We ran r2SCAN meta-GGA on Nb2W3Mo6 [C2/m] and found that its ωp is 6.83 eV, its root mean square (RMS) electron velocity on the Fermi surface is 7.78 ×10⁵ m/s, its electrical resistivity times electron MFP is 8.68 ×10⁻¹⁶ Ω m², its min. plasma freq. is 6.38 eV, its max. plasma freq. is 7.21 eV and its resistivity × MFP along the best axis is 7.49 ×10⁻¹⁶ Ω m².